Computed values

Compound & Symmetry & System & Theory & Calculated energy gap [eV] & measured \\
\hline
ordered Cd$_{0.1}$Zn$_{0.9}$ & Amm2, No. 38 & at 5 GPa & PBEsol & 0.00 & - \\
La$_4$Bi$_3$ & I$\bar{4}$3d, No. 220 & - & vdW-DF-C09 & 0.00 & band gap 0 eV (anti-Th3P4 type, a metal, no gap) \\
cesium telluride (Cs$_2$Te) & P6$_3$/mmc, No. 194 & - & PBEsol & 1.75 & Cs2Te (Pnma): band gap 3.3 eV \\
ordered Mg$_{0.5}$Zn$_{0.5}$O & Pmc2$_1$, No. 26 & +4.5% shear strain between [001] and [100] & PW91 & 2.10 & Mg0.5Zn0.5O (alloy): band gap 4.5 eV (film, metastable solid solution) \\
Sr$_2$HfSnO$_6$ & P4/mbm, No. 127 & - & LDA & 2.88 & - \\
Ti$_4$Ta$_3$VC$_8$ & C2/m, No. 12 & +2.4% uniaxial strain along [001] & r²SCAN+rVV10 & 0.00 & - \\
Sn$_3$HfZr$_2$O$_9$ & Cmmm, No. 65 & - & PBEsol & 1.74 & - \\
ZrTi$_3$Te$_4$P$_2$ & - & two-dimensional crystal, +1.5% biaxial strain in its plane & PW91 & 0.00 & - \\
SnSi$_3$C$_2$Ge$_2$ & Pm, No. 6 & +3.6% shear strain between [001] and [010] & r2SCAN & 0.00 & - \\
Sn2PtS5Se & P3m1 & - & GW (G0W0 from PBE) & 1.12 & - \\
YScTi$_2$O$_7$ & C2, No. 5 & +2% uniaxial strain along [100] & PBE & 3.80 & - \\
Sb2Te3 & - & sheet & PBE+D3 & 0.72 & - \\
titanium orthosilicate (TiSiO$_4$) & I4$_1$md, No. 109 & at 1.5 GPa & PBE & 1.56 & - \\
ordered Mg$_{0.375}$Zn$_{0.625}$O & P3m1, No. 156 & - & HSE06@PBE & 2.92 & - \\
YScTa$_2$O$_8$ & P2, No. 3 & +1.6% uniaxial strain along [010] & PBE & 4.18 & - \\
ordered In$_{0.25}$Al$_{0.75}$N & Pm, No. 6 & - & HSE06@PBE & 3.18 & - \\